DFT results

compound, space group, case, functional, result
HgZnSn2Sb4, #82, "Sn-site Al (Al_Sn) (site 2 of 2), 1 out of 8", DFT (PBEsol), energy of substitution -0.1 eV
LaScC, #59, "(010) surface plane, 4.6 Å slab", PET-OMat-S (machine-learned potential), γ_surf 0.6 J/m^2